Simulation summary

W (Im$\bar{3}$m), -1.5% uniaxial strain along [110]
functional: EAM (force field)
strain energy per atom: 4.544 meV per atom
uniaxial tensile stress (negative in compression): -6.253 GPa

Fe3PdNi12 (P4/mmm)
functional: HISS
remark: doubtful: the cell isn't fully relaxed
density of electronic states g(E) within roughly 0.4 eV on either side of the Fermi level: 0.187 states/eV per atom
spin polarization ratio near the Fermi energy: -5.63 %
largest local magnetic moment (spin contribution): 3.595 μ_B